1. W3S2Se2Te2 in P3m1, -2% biaxial strain in the (0001) plane: HSE06+D3(BJ) calculated band gap 0.3 eV
2. tetragonal Lu₂MnIr₄As₃ in P4̄m2: vdW-DF (remark: not the ground state) calculated band gap 0.0 eV
3. hexagonal CrNiGe in P6₃/mmc: PBEsol+SOC (remark: not the ground state) calculated band gap 0.0 eV
4. orthorhombic Al₃B₄P₅As₂ in Imm2, -1.5% (010) biaxial strain: HSE06 calculated band gap 0.2 eV